Ba2CrRuO6 in P6_3mc | r2SCAN | net magnetic moment μ 0.00 μB per atom